Relaxed structures from a DFT study of interstitial Na at the Si core of the basal 90° Shockley partial in SiC (P63mc)

They can include metastable forms and reference structures, such as a clean host or a free molecule. Learned potentials proposed many of the starting structures, and made any amorphous part.

The defect in the dipole's cell (C448NaSi448, charge +1), relaxed in r2SCAN:
897
Lattice="19.5304 -20.1947 -1.4829 17.7455 20.1947 1.5496 0 0 12.3107" pbc="T T T"
C 7.013 -2.979 -0.085
Si 5.336 -2.253 -0.105
C 19.107 -17.969 -0.036
Si 20.905 -17.345 -0.037
C 20.985 -15.451 -0.012
C 15.691 -15.423 -0.015
Si 17.465 -14.801 -0.01
Si 22.777 -14.828 -0.005
C 17.499 -12.908 0.013
C 22.814 -12.922 0.022
Si 15.735 -12.276 0.014
Si 21.04 -12.29 0.021
Si 26.389 -12.319 0.045
C 10.428 -10.415 0.024
C 15.734 -10.397 0.033
C 21.048 -10.394 0.041
Si 13.96 -9.779 0.033
Si 19.267 -9.763 0.041
Si 24.617 -9.755 0.05
C 8.647 -7.951 0.005
Si 10.418 -7.356 0.038
C 31.825 -5.319 0.03
Si 6.936 -4.852 -0.033
C 33.754 -2.812 -0.006
Si 31.996 -2.146 -0.017
C 26.399 -10.397 0.052
C 13.937 -7.901 0.052
C 19.242 -7.866 0.062
C 24.611 -7.832 0.064
C 29.98 -7.832 0.054
Si 15.691 -7.259 0.061
Si 21.009 -7.237 0.069
Si 26.398 -7.189 0.067
C 10.41 -5.508 0.062
C 15.638 -5.376 0.086
C 20.947 -5.343 0.093
C 26.382 -5.253 0.082
Si 12.136 -4.819 0.085
Si 17.382 -4.728 0.092
Si 22.7 -4.693 0.112
C 12.081 -2.934 0.133
C 17.269 -2.835 0.116
C 22.597 -2.798 0.131
C 28.237 -2.589 0.07
Si 15.473 -2.219 0.126
Si 20.768 -2.183 0.123
C 20.563 -0.301 0.141
Si 18.757 0.326 0.131
Si 28.272 -4.665 0.163
Si 10.319 -2.407 0.156
Si 26.153 -2.015 0.193
C 15.249 -0.334 0.153
Si 13.422 0.278 0.199
Si 24.021 0.388 0.196
C 25.82 -0.187 0.305
C 9.896 -0.574 0.452
C 8.309 -0.558 1.1
C 29.638 -0.183 1.314
C 4.441 -2.875 1.446
Si 7.891 -2.391 1.441
Si 2.72 -2.213 1.449
C 2.936 -0.318 1.409
Si 4.763 0.293 1.363
Si 31.427 0.394 1.429
C 4.94 2.184 1.428
Si 6.779 2.766 1.437
Si 18.25 -17.332 1.505
C 23.658 -15.471 1.53
C 18.33 -15.441 1.526
Si 14.834 -14.775 1.527
Si 20.112 -14.813 1.531
C 14.856 -12.894 1.549
Si 7.767 -7.349 1.538
C 7.78 -5.494 1.52
C 31.022 -2.761 1.538
Si 34.686 -2.184 1.526
Si 29.247 -2.032 1.535
C 34.889 -0.291 1.488
Si 36.693 0.334 1.499
C 31.591 2.279 1.499
Si 33.366 2.885 1.511
Si 28.167 3.027 1.526
C 6.821 4.676 1.493
C 28.178 4.872 1.54
Si 29.949 5.454 1.538
Si 10.435 10.428 1.544
C 15.804 12.308 1.529
C 21.102 12.284 1.533
Si 17.59 12.931 1.526
Si 22.873 12.888 1.534
Si 12.252 12.969 1.529
C 17.651 14.824 1.504
C 22.911 14.764 1.51
Si 14.116 15.485 1.503
Si 19.442 15.452 1.499
C 19.561 17.349 1.468
Si 17.821 17.996 1.468
C 20.15 -12.914 1.555
C 25.488 -12.946 1.577
Si 13.091 -12.27 1.551
Si 18.382 -12.284 1.556
Si 23.712 -12.298 1.567
C 13.086 -10.405 1.568
C 18.386 -10.395 1.576
C 23.724 -10.39 1.584
Si 11.311 -9.806 1.566
Si 16.61 -9.766 1.576
Si 21.939 -9.758 1.583
Si 27.292 -9.756 1.595
C 11.3 -7.945 1.577
C 16.583 -7.876 1.597
C 21.924 -7.851 1.602
C 27.3 -7.821 1.603
Si 13.05 -7.298 1.593
Si 18.344 -7.244 1.604
Si 23.7 -7.212 1.608
Si 29.097 -7.211 1.607
C 13.015 -5.425 1.62
C 18.284 -5.356 1.628
C 23.657 -5.308 1.627
C 29.142 -5.281 1.642
Si 9.541 -4.917 1.602
Si 14.746 -4.752 1.63
Si 20.036 -4.714 1.636
Si 30.966 -4.663 1.579
Si 25.437 -4.644 1.639
C 10.509 2.084 1.648
C 21.243 2.232 1.647
C 26.429 2.398 1.64
Si 12.302 2.768 1.647
Si 17.695 2.839 1.641
Si 22.979 2.884 1.647
C 12.236 4.671 1.604
C 17.612 4.727 1.612
C 22.918 4.765 1.611
Si 8.627 5.284 1.561
Si 14.02 5.33 1.604
Si 19.376 5.367 1.608
Si 24.661 5.435 1.596
C 8.636 7.218 1.555
C 13.993 7.238 1.579
C 19.339 7.259 1.583
C 24.642 7.303 1.577
C 29.953 7.321 1.559
Si 12.206 7.859 1.57
Si 17.559 7.879 1.579
Si 22.868 7.897 1.579
Si 28.179 7.923 1.562
C 12.21 9.775 1.55
C 17.552 9.771 1.557
C 22.857 9.767 1.562
Si 15.78 10.405 1.55
Si 21.09 10.398 1.556
Si 26.396 10.382 1.566
C 9.557 -3.087 1.666
C 14.646 -2.86 1.662
C 19.92 -2.821 1.659
C 25.325 -2.741 1.691
Si 12.863 -2.26 1.682
Si 18.111 -2.2 1.658
Si 23.457 -2.15 1.678
C 17.911 -0.315 1.671
C 23.207 -0.274 1.722
Si 16.098 0.31 1.683
Si 21.404 0.344 1.684
C 15.934 2.202 1.651
C 12.573 -0.378 1.764
Si 10.702 0.185 1.892
Si 26.624 0.56 1.89
Si 7.494 0.206 2.747
Si 28.84 0.558 2.809
C 5.622 -0.36 2.874
C 19.108 -17.969 3.041
Si 20.906 -17.345 3.041
Si 6.936 -4.852 3.045
C 7.013 -2.979 2.993
Si 5.336 -2.253 2.973
C 32.249 -0.262 2.979
Si 2.079 0.322 2.957
Si 34.048 0.351 3.022
C 7.686 2.105 2.967
C 2.244 2.213 2.98
C 34.21 2.24 3.047
C 29.009 2.4 3.044
Si 4.058 2.826 2.975
Si 30.771 2.948 3.045
Si 5.931 5.33 3.034
C 14.987 14.839 3.045
C 20.294 14.807 3.043
Si 22.075 15.423 3.04
Si 16.791 15.465 3.04
C 16.907 17.363 3.014
C 20.985 -15.451 3.066
C 15.69 -15.424 3.062
Si 17.464 -14.801 3.068
Si 22.777 -14.828 3.073
C 17.498 -12.908 3.09
C 22.814 -12.921 3.1
Si 15.735 -12.276 3.091
Si 21.04 -12.288 3.098
Si 26.389 -12.319 3.123
C 10.428 -10.415 3.101
C 15.734 -10.397 3.111
C 21.05 -10.391 3.118
C 26.399 -10.398 3.13
Si 13.96 -9.779 3.111
Si 19.269 -9.761 3.118
Si 24.618 -9.75 3.127
C 8.647 -7.951 3.083
C 13.937 -7.901 3.129
C 19.246 -7.864 3.138
C 24.616 -7.829 3.142
C 29.986 -7.844 3.138
Si 10.418 -7.356 3.115
Si 15.69 -7.259 3.139
Si 21.016 -7.232 3.145
Si 26.4 -7.181 3.145
C 10.41 -5.508 3.139
C 31.835 -5.324 3.112
Si 28.186 -4.577 3.138
C 33.752 -2.813 3.072
C 28.179 -2.605 3.088
Si 31.99 -2.148 3.06
Si 9.544 2.69 3.139
C 9.528 4.625 3.118
C 14.934 4.709 3.149
C 25.543 4.836 3.136
C 30.812 4.818 3.072
Si 11.32 5.293 3.133
Si 16.707 5.353 3.145
Si 22.027 5.385 3.146
Si 27.299 5.471 3.091
C 11.311 7.218 3.11
C 16.672 7.251 3.121
C 21.995 7.269 3.122
C 27.294 7.329 3.099
Si 9.532 7.859 3.095
Si 14.886 7.87 3.115
Si 20.219 7.885 3.119
Si 25.519 7.916 3.112
C 9.539 9.785 3.084
C 14.885 9.77 3.093
C 20.209 9.768 3.098
C 25.511 9.774 3.106
Si 13.11 10.411 3.087
Si 18.441 10.403 3.092
Si 23.738 10.388 3.098
C 13.133 12.325 3.07
C 18.461 12.299 3.069
C 23.74 12.26 3.079
Si 14.929 12.942 3.065
Si 20.238 12.919 3.067
C 15.637 -5.376 3.164
C 20.961 -5.339 3.167
C 26.387 -5.254 3.159
Si 12.135 -4.819 3.163
Si 17.381 -4.728 3.17
Si 22.726 -4.691 3.176
C 12.081 -2.934 3.211
C 17.267 -2.835 3.194
C 22.605 -2.798 3.208
Si 10.318 -2.408 3.234
Si 15.472 -2.219 3.203
Si 20.775 -2.185 3.2
Si 26.224 -2.067 3.22
C 15.249 -0.334 3.231
C 20.567 -0.302 3.218
Si 18.759 0.325 3.208
C 13.242 2.17 3.199
C 18.6 2.216 3.184
C 23.864 2.263 3.19
Si 15.015 2.817 3.184
Si 20.35 2.854 3.181
Si 25.566 2.978 3.176
C 20.273 4.739 3.151
Si 13.422 0.278 3.276
Si 24.04 0.376 3.274
C 25.84 -0.214 3.379
C 9.895 -0.574 3.529
C 8.309 -0.558 4.178
C 29.627 -0.193 4.381
Si 4.763 0.293 4.441
C 4.442 -2.875 4.524
Si 7.89 -2.391 4.519
Si 2.72 -2.213 4.527
C 2.936 -0.318 4.487
Si 31.421 0.389 4.502
C 4.94 2.184 4.506
Si 6.779 2.766 4.515
C 19.563 17.349 4.545
Si 17.822 17.996 4.546
C 18.014 19.892 4.519
Si 18.25 -17.332 4.582
C 23.658 -15.471 4.608
C 18.33 -15.441 4.603
Si 14.834 -14.775 4.605
Si 20.112 -14.812 4.608
C 14.856 -12.894 4.627
C 20.151 -12.913 4.632
Si 13.091 -12.27 4.628
Si 18.382 -12.283 4.633
Si 23.712 -12.297 4.644
C 13.086 -10.405 4.645
Si 11.311 -9.806 4.643
Si 7.767 -7.349 4.615
C 7.78 -5.494 4.598
Si 30.942 -4.661 4.64
C 31.01 -2.76 4.607
Si 34.687 -2.184 4.601
Si 29.22 -2.048 4.58
C 34.89 -0.291 4.565
Si 36.693 0.334 4.576
C 31.589 2.276 4.575
Si 33.365 2.884 4.588
Si 28.166 3.028 4.603
C 6.82 4.676 4.571
C 28.178 4.873 4.618
Si 8.627 5.283 4.638
Si 29.948 5.454 4.616
C 8.636 7.217 4.632
C 29.953 7.321 4.636
Si 12.207 7.857 4.647
Si 28.179 7.924 4.64
C 12.212 9.771 4.628
C 17.553 9.77 4.634
C 22.857 9.768 4.64
Si 10.437 10.422 4.625
Si 15.781 10.405 4.628
Si 21.09 10.398 4.633
Si 26.396 10.382 4.643
C 15.806 12.307 4.606
C 21.102 12.284 4.611
Si 17.591 12.931 4.604
Si 22.873 12.888 4.612
Si 12.256 12.965 4.609
C 17.653 14.823 4.582
C 22.911 14.764 4.588
Si 14.121 15.483 4.584
Si 19.443 15.452 4.577
C 25.488 -12.946 4.654
C 18.386 -10.394 4.653
C 23.724 -10.388 4.661
Si 16.61 -9.765 4.654
Si 21.94 -9.756 4.661
Si 27.293 -9.754 4.672
C 11.299 -7.945 4.654
C 16.584 -7.876 4.674
C 21.926 -7.85 4.68
C 27.3 -7.82 4.679
Si 13.05 -7.298 4.67
Si 18.345 -7.244 4.68
Si 23.703 -7.21 4.685
Si 29.088 -7.184 4.667
C 13.014 -5.425 4.697
C 18.287 -5.356 4.703
C 23.662 -5.308 4.706
C 29.106 -5.244 4.654
Si 9.541 -4.917 4.679
Si 14.745 -4.752 4.707
Si 20.042 -4.714 4.709
Si 25.441 -4.643 4.709
C 9.557 -3.087 4.744
C 14.645 -2.86 4.74
C 19.92 -2.821 4.733
C 25.346 -2.743 4.745
Si 18.112 -2.2 4.734
Si 23.474 -2.152 4.746
C 17.911 -0.316 4.748
C 10.508 2.084 4.726
C 15.934 2.202 4.728
C 21.245 2.231 4.724
C 26.429 2.394 4.716
Si 12.301 2.767 4.725
Si 17.695 2.838 4.718
Si 22.982 2.881 4.723
C 12.236 4.671 4.682
C 17.612 4.726 4.689
C 22.919 4.763 4.688
Si 14.02 5.329 4.681
Si 19.376 5.367 4.685
Si 24.661 5.436 4.674
C 13.993 7.237 4.656
C 19.339 7.258 4.661
C 24.642 7.304 4.655
Si 17.559 7.879 4.656
Si 22.868 7.897 4.657
Si 12.862 -2.26 4.759
C 12.573 -0.378 4.842
C 23.213 -0.276 4.798
Si 16.098 0.309 4.76
Si 21.408 0.342 4.759
Si 10.702 0.185 4.97
Si 26.624 0.553 4.961
Si 7.494 0.206 5.824
Si 28.838 0.557 5.881
C 5.622 -0.359 5.951
Si 2.08 0.321 6.035
C 7.686 2.105 6.045
C 19.107 -17.969 6.119
Si 20.905 -17.345 6.118
C 20.985 -15.451 6.143
C 15.69 -15.424 6.14
Si 17.464 -14.801 6.145
Si 6.936 -4.852 6.122
C 7.013 -2.979 6.071
C 33.752 -2.813 6.144
Si 5.336 -2.253 6.051
Si 31.989 -2.149 6.127
C 32.247 -0.262 6.054
Si 34.047 0.351 6.098
C 2.244 2.213 6.058
C 34.209 2.24 6.124
C 29.009 2.4 6.119
Si 4.058 2.826 6.053
Si 30.77 2.948 6.121
C 30.812 4.818 6.149
Si 5.931 5.33 6.111
C 13.138 12.322 6.146
C 18.461 12.299 6.147
Si 14.932 12.941 6.142
Si 20.238 12.919 6.145
C 14.993 14.838 6.122
C 20.294 14.807 6.121
Si 22.075 15.423 6.118
Si 16.793 15.465 6.117
C 16.908 17.363 6.091
Si 22.777 -14.828 6.15
C 17.499 -12.908 6.167
C 22.814 -12.921 6.177
Si 15.735 -12.276 6.169
Si 21.04 -12.288 6.175
Si 26.389 -12.319 6.2
C 10.428 -10.415 6.179
C 15.734 -10.397 6.188
C 21.05 -10.391 6.195
C 26.399 -10.398 6.206
Si 13.96 -9.779 6.188
Si 19.269 -9.761 6.196
Si 24.618 -9.75 6.204
C 8.647 -7.951 6.16
C 13.937 -7.901 6.207
C 19.246 -7.864 6.216
C 24.616 -7.829 6.221
C 29.987 -7.844 6.197
Si 10.418 -7.356 6.193
Si 15.69 -7.259 6.216
Si 21.015 -7.232 6.221
Si 26.4 -7.181 6.22
C 10.41 -5.508 6.217
C 15.637 -5.376 6.241
C 20.96 -5.339 6.243
C 26.387 -5.253 6.235
C 31.835 -5.324 6.173
Si 12.135 -4.819 6.24
Si 17.382 -4.728 6.245
Si 22.725 -4.692 6.248
Si 28.186 -4.577 6.168
C 28.178 -2.605 6.153
Si 9.544 2.69 6.217
C 9.528 4.625 6.196
C 14.934 4.709 6.227
C 20.273 4.739 6.228
C 25.543 4.836 6.213
Si 11.32 5.293 6.211
Si 16.708 5.353 6.223
Si 22.027 5.386 6.222
Si 27.299 5.471 6.168
C 11.311 7.217 6.188
C 16.672 7.251 6.198
C 21.995 7.269 6.199
C 27.294 7.329 6.177
Si 9.531 7.857 6.172
Si 14.887 7.869 6.192
Si 20.219 7.885 6.196
Si 25.519 7.916 6.19
C 9.537 9.78 6.16
C 14.887 9.769 6.17
C 20.209 9.768 6.176
C 25.51 9.774 6.183
Si 13.112 10.409 6.164
Si 18.441 10.403 6.169
Si 23.738 10.388 6.176
C 23.74 12.26 6.156
C 12.081 -2.934 6.288
C 17.268 -2.835 6.271
C 22.602 -2.798 6.274
Si 10.318 -2.408 6.312
Si 15.472 -2.218 6.28
Si 20.774 -2.185 6.272
Si 26.223 -2.067 6.276
C 15.249 -0.334 6.308
C 20.565 -0.302 6.292
Si 18.758 0.325 6.284
Si 24.038 0.376 6.349
C 13.242 2.17 6.277
C 18.6 2.216 6.261
C 23.864 2.264 6.269
Si 15.015 2.817 6.262
Si 20.35 2.855 6.257
Si 25.566 2.978 6.251
Si 13.422 0.278 6.354
C 25.838 -0.214 6.455
C 9.895 -0.574 6.607
C 8.309 -0.558 7.256
C 29.63 -0.185 7.453
Si 4.763 0.293 7.518
C 4.441 -2.875 7.602
Si 7.891 -2.391 7.597
Si 2.72 -2.213 7.604
Si 29.241 -2.038 7.631
C 2.936 -0.318 7.565
C 34.889 -0.291 7.641
Si 31.423 0.393 7.577
C 4.94 2.184 7.583
Si 6.779 2.766 7.593
C 6.82 4.676 7.649
C 19.563 17.349 7.623
Si 17.822 17.996 7.623
C 18.014 19.892 7.597
Si 18.25 -17.332 7.66
C 23.658 -15.471 7.685
C 18.33 -15.441 7.681
Si 14.834 -14.775 7.682
Si 20.112 -14.813 7.685
C 14.856 -12.894 7.704
C 20.15 -12.914 7.709
C 25.488 -12.946 7.732
Si 13.091 -12.271 7.706
Si 18.382 -12.284 7.71
Si 23.711 -12.298 7.721
C 13.086 -10.406 7.723
C 18.386 -10.395 7.73
C 23.724 -10.39 7.738
Si 11.311 -9.806 7.721
Si 16.61 -9.766 7.731
Si 21.938 -9.758 7.738
Si 27.292 -9.756 7.748
C 11.3 -7.945 7.732
Si 7.767 -7.35 7.693
Si 13.05 -7.298 7.748
Si 29.097 -7.213 7.726
C 7.78 -5.494 7.676
C 29.143 -5.282 7.666
Si 30.966 -4.663 7.701
C 31.022 -2.762 7.675
Si 34.686 -2.184 7.676
Si 36.693 0.334 7.653
C 31.59 2.278 7.652
Si 33.365 2.885 7.665
Si 28.168 3.029 7.679
C 28.178 4.873 7.696
Si 8.627 5.283 7.716
Si 29.949 5.454 7.693
C 8.636 7.216 7.71
C 13.994 7.237 7.734
C 19.339 7.259 7.738
C 24.642 7.303 7.733
C 29.953 7.321 7.714
Si 12.207 7.857 7.725
Si 17.559 7.879 7.734
Si 22.868 7.897 7.734
Si 28.179 7.924 7.718
C 12.212 9.771 7.705
C 17.553 9.77 7.712
C 22.857 9.767 7.718
Si 10.437 10.422 7.694
Si 15.781 10.405 7.706
Si 21.09 10.398 7.711
Si 26.396 10.382 7.721
C 15.806 12.307 7.685
C 21.102 12.284 7.689
Si 17.591 12.931 7.682
Si 22.873 12.888 7.69
Si 12.256 12.965 7.679
C 17.653 14.823 7.66
C 22.911 14.764 7.666
Si 14.121 15.483 7.653
Si 19.443 15.452 7.655
C 16.583 -7.876 7.751
C 21.923 -7.851 7.757
C 27.301 -7.823 7.754
Si 18.344 -7.244 7.757
Si 23.7 -7.213 7.761
C 13.015 -5.425 7.775
C 18.284 -5.356 7.779
C 23.656 -5.308 7.784
Si 9.541 -4.917 7.757
Si 14.746 -4.752 7.785
Si 20.037 -4.714 7.783
Si 25.435 -4.645 7.779
C 9.557 -3.087 7.822
C 14.646 -2.86 7.817
C 19.92 -2.821 7.808
C 25.317 -2.74 7.796
Si 12.863 -2.26 7.837
Si 18.111 -2.2 7.81
Si 23.45 -2.15 7.813
C 17.911 -0.315 7.825
Si 16.098 0.309 7.838
Si 21.401 0.344 7.834
C 10.509 2.084 7.803
C 15.934 2.202 7.806
C 21.242 2.233 7.801
C 26.43 2.399 7.792
Si 12.302 2.767 7.803
Si 17.695 2.839 7.795
Si 22.978 2.885 7.798
C 12.236 4.671 7.76
C 17.612 4.726 7.767
C 22.918 4.765 7.765
Si 14.02 5.329 7.759
Si 19.376 5.367 7.762
Si 24.661 5.436 7.751
C 12.573 -0.378 7.92
C 23.203 -0.273 7.872
Si 10.702 0.185 8.047
Si 26.621 0.563 8.029
Si 7.494 0.206 8.902
C 5.622 -0.36 9.029
Si 28.838 0.553 8.958
Si 28.271 -4.668 9.143
C 7.013 -2.979 9.149
Si 5.336 -2.253 9.129
C 32.247 -0.26 9.13
Si 2.079 0.321 9.112
C 7.686 2.105 9.122
C 2.244 2.213 9.135
Si 4.058 2.826 9.13
C 19.107 -17.969 9.196
Si 20.905 -17.345 9.196
C 20.985 -15.451 9.221
C 15.691 -15.423 9.218
Si 17.465 -14.8 9.223
Si 22.777 -14.828 9.228
C 17.499 -12.908 9.245
Si 15.735 -12.276 9.247
C 8.647 -7.951 9.238
Si 6.936 -4.852 9.2
C 33.755 -2.812 9.221
C 28.241 -2.59 9.178
Si 31.997 -2.147 9.201
Si 34.048 0.352 9.175
C 34.21 2.241 9.202
C 29.009 2.397 9.196
Si 30.771 2.947 9.199
C 30.812 4.818 9.227
Si 5.931 5.33 9.189
Si 27.299 5.47 9.246
Si 9.532 7.859 9.249
C 9.539 9.785 9.237
C 14.885 9.77 9.248
Si 13.11 10.41 9.241
Si 18.441 10.403 9.247
C 13.133 12.325 9.224
C 18.461 12.299 9.225
C 23.74 12.26 9.234
Si 14.929 12.942 9.22
Si 20.238 12.919 9.223
C 14.987 14.839 9.198
C 20.294 14.807 9.199
Si 22.075 15.423 9.196
Si 16.791 15.465 9.194
C 16.907 17.363 9.167
C 22.814 -12.922 9.255
Si 21.04 -12.29 9.252
Si 26.389 -12.319 9.278
C 10.428 -10.415 9.257
C 15.734 -10.397 9.266
C 21.048 -10.394 9.271
C 26.399 -10.398 9.284
Si 13.96 -9.779 9.266
Si 19.267 -9.763 9.273
Si 24.616 -9.755 9.281
C 13.937 -7.901 9.284
C 19.242 -7.866 9.293
C 24.61 -7.833 9.298
C 29.98 -7.832 9.281
Si 10.418 -7.356 9.271
Si 15.691 -7.259 9.293
Si 21.009 -7.237 9.297
Si 26.397 -7.19 9.296
C 10.41 -5.508 9.295
C 15.638 -5.376 9.319
C 20.947 -5.343 9.318
C 26.381 -5.258 9.307
C 31.825 -5.319 9.256
Si 12.136 -4.819 9.318
Si 17.382 -4.728 9.324
Si 22.701 -4.693 9.314
C 17.269 -2.835 9.348
Si 26.114 -1.992 9.298
C 18.599 2.217 9.339
C 23.857 2.273 9.345
Si 9.544 2.69 9.294
Si 15.015 2.817 9.339
Si 20.348 2.856 9.335
Si 25.565 2.977 9.33
C 9.528 4.625 9.274
C 14.934 4.709 9.304
C 20.272 4.74 9.306
C 25.543 4.835 9.292
Si 11.32 5.293 9.289
Si 16.708 5.353 9.3
Si 22.026 5.386 9.3
C 11.311 7.218 9.266
C 16.672 7.251 9.276
C 21.995 7.27 9.277
C 27.294 7.328 9.255
Si 14.886 7.87 9.27
Si 20.219 7.885 9.274
Si 25.519 7.915 9.268
C 20.208 9.768 9.253
C 25.511 9.774 9.261
Si 23.738 10.387 9.254
C 12.081 -2.934 9.366
C 22.597 -2.799 9.354
Si 10.319 -2.407 9.389
Si 15.473 -2.219 9.358
Si 20.768 -2.183 9.35
C 15.249 -0.334 9.386
C 20.563 -0.301 9.371
Si 13.422 0.278 9.432
Si 18.757 0.326 9.362
Si 24.013 0.393 9.424
C 13.243 2.17 9.355
C 25.811 -0.179 9.525
C 9.896 -0.574 9.685
C 8.309 -0.558 10.333
C 29.641 -0.173 10.537
C 2.935 -0.318 10.642
Si 4.763 0.293 10.596
Si 18.25 -17.332 10.738
C 4.441 -2.875 10.679
Si 7.891 -2.391 10.674
Si 2.719 -2.213 10.682
Si 29.302 -2.012 10.722
C 34.888 -0.29 10.72
Si 36.692 0.334 10.731
Si 31.433 0.398 10.658
C 4.94 2.184 10.661
C 31.592 2.28 10.731
Si 6.779 2.766 10.67
Si 33.367 2.886 10.743
C 6.821 4.676 10.726
C 17.651 14.824 10.738
C 22.911 14.764 10.743
Si 14.117 15.484 10.733
Si 19.442 15.452 10.733
C 19.562 17.349 10.701
Si 17.821 17.996 10.701
C 18.013 19.892 10.674
C 23.658 -15.471 10.763
C 18.33 -15.441 10.759
Si 14.834 -14.775 10.76
Si 20.112 -14.813 10.764
C 14.856 -12.894 10.782
C 20.151 -12.914 10.787
C 25.488 -12.946 10.81
Si 13.091 -12.271 10.784
Si 18.382 -12.284 10.788
Si 23.711 -12.299 10.8
C 13.086 -10.406 10.801
C 18.385 -10.395 10.808
C 23.722 -10.39 10.816
Si 11.311 -9.806 10.799
Si 16.609 -9.766 10.809
Si 21.933 -9.766 10.816
Si 27.292 -9.754 10.827
C 11.3 -7.945 10.81
C 16.583 -7.876 10.829
C 21.911 -7.863 10.835
C 27.298 -7.82 10.834
Si 7.767 -7.35 10.771
Si 13.05 -7.298 10.825
Si 18.343 -7.245 10.836
Si 23.682 -7.244 10.84
Si 29.088 -7.189 10.822
C 7.78 -5.494 10.754
C 29.105 -5.242 10.81
Si 9.541 -4.917 10.835
Si 30.949 -4.661 10.795
Na 27.243 -3.546 10.804
C 31.042 -2.759 10.76
Si 34.685 -2.183 10.756
Si 28.167 3.024 10.758
C 12.236 4.671 10.837
C 17.612 4.727 10.845
C 22.917 4.767 10.844
C 28.178 4.87 10.774
Si 8.627 5.284 10.794
Si 14.02 5.33 10.837
Si 19.376 5.367 10.841
Si 24.66 5.436 10.829
Si 29.949 5.453 10.771
C 8.636 7.218 10.788
C 13.993 7.238 10.812
C 19.339 7.259 10.816
C 24.642 7.303 10.811
C 29.953 7.32 10.792
Si 12.206 7.859 10.803
Si 17.559 7.879 10.812
Si 22.868 7.897 10.812
Si 28.179 7.923 10.795
C 12.21 9.775 10.783
C 17.552 9.771 10.79
C 22.857 9.767 10.795
Si 10.435 10.427 10.776
Si 15.78 10.405 10.784
Si 21.09 10.398 10.789
Si 26.397 10.382 10.799
C 15.804 12.308 10.762
C 21.102 12.284 10.766
Si 17.59 12.931 10.76
Si 22.873 12.888 10.768
Si 12.252 12.968 10.759
C 13.015 -5.425 10.853
C 18.284 -5.357 10.859
C 23.588 -5.344 10.862
Si 14.746 -4.752 10.863
Si 20.036 -4.714 10.865
Si 25.303 -4.72 10.868
C 9.557 -3.087 10.899
C 14.646 -2.86 10.895
C 19.921 -2.82 10.889
C 25.273 -2.727 10.899
Si 12.863 -2.26 10.915
Si 18.111 -2.2 10.889
Si 23.432 -2.139 10.904
C 17.911 -0.315 10.903
Si 16.098 0.31 10.916
Si 21.397 0.348 10.915
C 10.509 2.084 10.881
C 15.934 2.202 10.884
C 21.24 2.235 10.879
C 26.429 2.393 10.871
Si 12.302 2.768 10.881
Si 17.695 2.839 10.874
Si 22.976 2.888 10.879
C 12.573 -0.378 10.997
C 23.197 -0.266 10.953
Si 10.702 0.185 11.125
Si 26.62 0.554 11.116
Si 7.494 0.206 11.98
Si 28.84 0.55 12.047
C 5.622 -0.359 12.107
C 32.248 -0.259 12.212
Si 2.079 0.322 12.19
C 7.686 2.105 12.2
C 2.244 2.213 12.213
Si 4.058 2.826 12.208
C 16.906 17.363 12.246
Si 34.049 0.352 12.255
C 34.21 2.241 12.28
C 29.008 2.394 12.276
Si 30.771 2.946 12.278
C 30.812 4.817 12.305
Si 5.931 5.33 12.267
Si 27.299 5.47 12.324
C 11.311 7.218 12.343
C 27.294 7.328 12.333
Si 9.532 7.86 12.327
Si 14.886 7.871 12.348
Si 25.519 7.915 12.345
C 9.538 9.786 12.316
C 14.884 9.771 12.326
C 20.208 9.768 12.331
C 25.511 9.774 12.339
Si 13.109 10.412 12.319
Si 18.44 10.403 12.325
Si 23.738 10.387 12.331
C 13.131 12.327 12.302
C 18.461 12.299 12.302
C 23.74 12.26 12.312
Si 14.928 12.942 12.298
Si 20.238 12.919 12.301
C 14.985 14.84 12.277
C 20.294 14.807 12.277
Si 22.074 15.423 12.273
Si 16.789 15.465 12.272
C 13.242 2.17 12.432
C 18.599 2.217 12.417
C 23.859 2.27 12.423
Si 9.544 2.691 12.372
Si 15.015 2.818 12.417
Si 20.349 2.856 12.414
Si 25.566 2.977 12.409
C 9.528 4.626 12.351
C 14.934 4.709 12.382
C 20.272 4.74 12.385
C 25.543 4.835 12.369
Si 11.32 5.294 12.366
Si 16.707 5.353 12.378
Si 22.026 5.387 12.379
C 16.671 7.252 12.354
C 21.995 7.27 12.355
Si 20.219 7.885 12.352
C 18.013 19.892 13.752
